DFT results

r²SCAN on HSE06 geometries run on ferroelectric orthorhombic HfO2, Sr_Hf-H_i, charge 0, spin 1/2, about C1 symmetry, nucleus: Hf with 7 O at 2.02 to 2.24 Å, 3.1 Å from the atom with the most spin (remark: this charge is never the stable one; the electron may be partly the host's own; the isotropic part lacks core polarization) finished: ¹⁷⁷Hf isotropic hyperfine parameter a_iso = -6.83 MHz, axial part (A∥ − A_iso)/2 of the ¹⁷⁷Hf hyperfine tensor = -0.29 MHz
r²SCAN ΔSCF on r²SCAN+rVV10 geometries run on clean diamond C(100)(2×1), symmetric-dimer reconstruction, C atom (in C4H12NSi; bonded to 3 H and Si; one of 2 alike) of reacted SiMe3(NMe2) (split into C4H12NSi (on C) and CH3 (on C)), at a coverage of 0.99/nm² (remark: not checked against measurements; other products may be lower) finished: C 1s core-level shift (CLS) from the C site with 3 H and one Si as nearest neighbors in an isolated DMATMS molecule = 0.13 eV, ΔBE_initial(C 1s) vs. C bonded to 3 H and Si in SiMe3(NMe2)(g) = 1.47 eV, final-state (relaxation) part of the C 1s binding-energy shift vs C bound to 3 H and one Si in gaseous (dimethylamino)trimethylsilane = -1.34 eV
r²SCAN run on InAlP2, P-4m2 phase, with 1.56% of P replaced by O (3.4 × 10^20 cm^-3), neutral dopants arranged periodically in an ordered alloy, fixed undoped r2SCAN cell, without spin-orbit interaction (remark: not checked against measurements; one dopant per cell can't show mixed charge states) finished: number of itinerant carriers in the host bands per dopant = 0.00
DD-PBE0 on HSE06 geometries run on GaP, Te_P-H_i, charge +1, spin 1/2, about Cs symmetry, nucleus: Ga with 4 P at 2.34 to 2.38 Å and 1 H at 2.56 Å, 3.92 Å from the atom with the most spin, mean of 2 alike (remark: this charge is never the stable one; the isotropic part lacks core polarization) finished: isotropic hf interaction constant a of ⁶⁹Ga = 234 MHz, axial hyperfine coupling constant b of ⁶⁹Ga (with A∥ = a + 2b) = 8.38 MHz
r²SCAN run on polar Pca2₁ HfO2 containing Cr on 12.5% of cation sites together with compensating O-site vacancies on 3.12% of O sites, zero external stress, one special quasi-random Hf28Cr4O62 cell, domain-wall-free switching with interchange of the spacer and polar layers (remark: the same calculation in r2SCAN+rVV10 missed its lab check; another path to the same state is lower; real films switch at far lower fields) finished: intrinsic coercive field from the maximum slope of the switching path, forward = 14.1 MV/cm, theoretical intrinsic coercivity from the steepest slope of the polarization-reversal path, backward = 12.0 MV/cm
HISS run on interstitial H in amorphous In2O3 (in cells of 150 atoms), 150-atom model no. 1, EF = E_CBM, chemical potential from ½H2 (remark: a learned potential made the glass; the activation energy is too high, to judge by measurements on In-Ga-Zn oxides) finished: formation plus migration energy for long-range diffusion, from the lowest-energy site, charge state +1 = -0.15 eV
HSE06 on r²SCAN geometries run on Ga-Zn-O in the amorphous phase (Ga:Zn at. ratio 5:1), Ga atom (bonded to 4 O; 3.04 Å from the defect) at an O vacancy with one H 2.2 Å away (charge -1; as H on metal; the missing O was bonded to 2 Ga and 1 Zn; the metals nearest to the vacant site are Ga at 1.6 Å, Ga at 1.7 Å, Zn at 2.4 Å, Ga at 3.0 Å and Ga at 3.1 Å) (remark: such values missed their lab check; a learned potential made the glass; metals trap two of the electrons) finished: quadrupole interaction constant C_Q of the ⁷¹Ga nucleus = 14.2 MHz
ωB97M-V/SMD//B3LYP-D4 run on Si cluster model SiH(SiH3)2-H undergoing Si-H oxidation by H2O2 in water, 4 extra explicit H2O, [etchant] = 1 M, one-step oxidation, not the lowest path found (remark: this method missed its lab check; probably too high, as this functional overestimates saddles with a long O-O bond) finished: Gibbs energy of activation at 25 °C taken as the largest increase from the reactants or any preceding minimum = 177.8 kJ/mol
r²SCAN run on In-Ga-O in the amorphous phase (In:Ga at. ratio 1:1), Ga atom (bonded to 6 O; to 5 O without the defect; 4.00 Å from the defect) at an O vacancy holding two H (charge 0; as two H on metals; the missing O was bonded to 3 Ga; nearest metals Ga at 1.6 Å, Ga at 2.1 Å, Ga at 2.4 Å, In at 3.3 Å and Ga at 3.4 Å) (remark: such values missed their lab check; a learned potential made the glass; includes a lasting rearrangement of the glass) finished: quadrupole interaction constant C_Q of the ⁷¹Ga nucleus = -25.4 MHz, EFG tensor asymmetry = 0.24
r²SCAN molecular dynamics run on Sb2Te3, PKA on the Te sublattice, tetradymite structure, 6 bonded Sb neighbours, 140-atom simulation cell, 0 K, lattice from r2SCAN+rVV10, PKA velocity along [-0.35 1 -0.65 0.03], misaligned 36° from the nearest bond direction, straight-line closest approach 0.9 Å to the Te atom 4.2 Å downstream, single MD trajectory after a 10.9 eV recoil finished: time of maximum potential energy = 257.8 fs, recoil atom displacement at peak potential energy = 1.64 Å, minimum Sb–Sb pair separation r_min attained in the simulation box = 3.62 Å, minimum Sb–Te pair separation r_min attained in the simulation box = 2.32 Å, minimum Te–Te pair separation r_min attained in the simulation box = 2.46 Å
ωB97M-V/SMD//B3LYP-D4 run on water-induced Si–Ge bond scission in aqueous Si(OH)F2-GeH3 (a molecular model of SiGe), associative mechanism, in pure water, 3 extra water molecules treated explicitly (remark: this method missed its lab check) finished: electronic energy change on forming the reactant complex from the isolated reactants = -31.0 kJ/mol, electronic energy change from the isolated reactants to the first TS (silicon–oxygen bond formation and 2 hydrogen transfers) = 3.0 kJ/mol, electronic energy of formation of the first intermediate (adduct) from the isolated reactants = -28.0 kJ/mol, electronic energy change from the isolated reactants to transition state 2 (Si-Ge bond dissociation) = 28.0 kJ/mol, Eel(INT2, bond cleaved, new group on the center) − Eel(separated reactants) = 10.9 kJ/mol, E_rel of TS3 (2 H transfers, electronic energy, zero at isolated reactants) = 15.6 kJ/mol
rev-vdW-DF2 run on bare Ag(111), ordered monolayer of the thiol C11H24OS (R-SH → RS* + ½ H2, R = 11-hydroxyundecyl), 4.63 molecules per nm², 1 per cell (remark: not checked against measurements; without the metal adatoms that real thiolates bind) finished: energy of reaction per attached molecule starting from the unfunctionalised substrate and the gas (negative if downhill) = -1.66 eV, monolayer formation energy per unit area from the uncoated surface and the gas (negative if favourable) = -7.7 eV/nm²
r²SCAN+rVV10//rev-vdW-DF2 run on the reaction Mo((CH3)3CN)2(N(CH3)2)2* → Mo((CH3)3CN)2(N(CH3)2)* + N(CH3)2* on Mo(110) precovered with 11.4 Si per nm², 1.75 nm² cell (remark: the same calculation in rev-vdW-DF2 missed its lab check on clean surfaces' barriers; the surface itself rearranges) finished: energy barrier for the surface reaction from the adsorbed initial state = 0.79 eV, ETS − E(gas-phase reactant) = -2.47 eV, transition-state energy relative to that on the clean surface, both referenced to the gas phase = 2.07 eV
rev-vdW-DF2 + harmonic transition-state theory run on migration of the H atom from a deeper site toward the Si-terminated (021) surface of ZrSi2, axes c < a < b, 1.6 H atoms/nm², from its most stable site 2.58 to 5.16 Å deep to that up to 2.58 Å deep, no tunneling (remark: not checked against measurements) finished: common logarithm of the first-order rate constant (s⁻¹) at 200 °C = 10.9, common logarithm of the first-order rate constant (s⁻¹) at 300 °C = 11.3, common logarithm of the first-order rate constant (s⁻¹) at 400 °C = 11.6
HSE06 run on HfZrO4 (Cmmm), Ce on Zr's site, with the pure elements as reservoirs (remark: a hybrid suits this metal reservoir poorly; not checked against measurements) finished: defect formation enthalpy with the Fermi energy at midgap = 0.37 eV, defect charge state q (EF at midgap) = 0.00 e, ΔEf(q = 0) with the Fermi energy at the VBM = 0.37 eV, ΔEf(q = -1) with the Fermi energy at the VBM = 3.76 eV
r²SCAN+rVV10 run on Si0.5Ge0.5(100) in which the dimer Si carries OH and the dimer Ge carries H, alternating sides along the row, band of the symmetric C-H stretch of CH3 bonded to Si (3 modes per cell) at the reacting site after the step O-H* + SiMe3(NMe2) → O-SiMe3* + HNMe2, simulation cell of 1.2 nm² (remark: one random arrangement of the alloy; the product may have lower forms) finished: ν̃_harm of the band's lowest-wavenumber component = 2990 1/cm, upper end of the band's harmonic frequency range = 3016 1/cm